Calculated properties

Formula & Symmetry & Theory & Remark & Result \\
\hline
Rh2 Sb2 Sr1 & P3₂21 & PBEsol & - & total magnetic moment per atom 0.0 Bohr magnetons per atom \\
Ho1 Li1 O2 & P3m1 & r2SCAN & 4f moments left out & total magnetic moment per atom 0.0 Bohr magnetons per atom \\
Ge2 S3 Se1 & P222₁ & r2SCAN & - & volume 25 Å3/atom \\
Co1 F3 He1 & Cmmm & r2SCAN+U & - & maximum local moment m_max 3.13 Bohr magnetons; saturation magnetic polarisation Js 0.00 T; energy advantage of parallel spin alignment over the best alternative arrangement -236 meV per magnetic atom \\